According to evGW0@r2SCAN, monoclinic Sc2HgSe2Te2 (C2, #5) has a calculated band gap of 2.32 eV.

According to PBE0+SOC, rhombohedral Al3B2As5 (R3m, #160) has a calculated smallest direct gap of 1.823 eV.

According to DFT (PBEsol), rhombohedral AuNiTe2 (gold nickel telluride) (R-3m, #166) has an elastic Debye temperature θD of 171.3 K.

According to PET-OMAD-S (machine-learned potential), rhombohedral Al5GaN5P (R3, #146) has a B0 of 161 GPa.